DFT results

crystal  symmetry  functional  result
Ca6Au5As  Immm  r²SCAN  formation energy -0.91 eV/atom
Ba6Ti2Nb10Si8O51  P1  r2SCAN shifted to the HSE06 gap  threshold energy for direct absorption of 1 per micrometer 4.60 eV; computed offset of the absorption onset above the band gap 0.28 eV; threshold energy for direct absorption of 10 per micrometer 5.12 eV; direct contribution to the absorption coefficient at 589 nm 0.00 per μm; ideal solar conversion efficiency of a 0.5 micron thick PV cell without phonon-assisted absorption 0.0 %
KTl2BiI6  R3  r2SCAN+rVV10  cell volume per atom 45.7 Å³/atom
FrRb3Au4  R-3m  r²SCAN  rubidium 4p occupation number per atom 6.0; Rb 4p-band center vs. VBM (occupied states) -11.52 eV; gold 5d occupation number per atom 9.9; Au 5d-band center vs. VBM (occupied states) -2.59 eV
Sc5ZrPd6  Immm  r²SCAN  formation energy -0.85 eV/atom
Cr(NH3)3Br3  P-1  r2SCAN+U+rVV10  me* 6.50 mₑ
Hf3V8Sn  P3m1  r²SCAN  D(EF) with spin-orbit interaction 1.04 per eV per atom
ScZr2Al  P4/mmm  r²SCAN  reflectivity for light of wavelength 450 nm 56 %; reflectivity for light of wavelength 550 nm 59 %; reflectivity for light of wavelength 633 nm 64 %; reflectivity for light of wavelength 650 nm 64 %
Nb4OTe9I4  C2/c  r2SCAN+rVV10 shifted to the HSE06 gap  long-wavelength limit of the optical refractive index n∞ 3.19; high-frequency dielectric constant 10.2; index of refraction at 589 nm 3.99; zero-frequency electronic birefringence Δn(0) 0.313; optical anisotropy Δn (589 nm) 0.948; threshold energy for direct absorption of 1 per micrometer 1.29 eV
YMgCu2Ga2  P-3m1  r²SCAN  reflectance dip wavelength 400 nm; R_min at the reflectivity dip 43 %
KPaPd2Sb2  P-3m1  r2SCAN+rVV10  Pd 4d-band center vs. VBM (occupied states) -3.23 eV; antimony 5s occupation number per atom 1.5; Sb 5s-band center vs. VBM (occupied states) -9.32 eV; antimony 5p occupation number per atom 3.7; Sb 5p-band center vs. VBM (occupied states) -2.43 eV
Ag2HfF7  C2/c  r²SCAN  m(Ag) 0.32 μB